DFT results

crystal	space group	functional	result
TlLiRbSb	R3m	PET-OMat-S (machine-learned potential)	shear modulus (Hill average) 8.34 GPa; Young's modulus (Hill average) 21.09 GPa; elastic constant C11 35.84 GPa; elastic constant C12 13.68 GPa; elastic constant C13 6.85 GPa; elastic constant C33 18.00 GPa
NiZnNbTa	P4mm	DFT (LDA)	energy of formation -0.16 eV per atom